Computed values

With DFT-PBEsol, we obtain for Li2NiTiS4 [P2/m] (+1% uniaxial strain along [001]) a volume of 15 Å³ per atom.
With DFT-PBE, we obtain for MgLa₂O₄ [I4/mmm, tetragonal] (+1.6% isotropic strain within the (001) plane) a volume of 14 Å³ per atom.